DFT results

| Crystal | Symmetry | Case | Functional | Density of electronic states g(E) within roughly 0.4 eV on either side of the Fermi level [states/eV per atom] |
|---|---|---|---|---|
| trigonal NbHf3C2Si2 | P3m1, no. 156 | neutral Nb_{Hf} (site 1 of 3), calculated in a cell of 32 atoms | DFT (PBEsol) | 0.376 |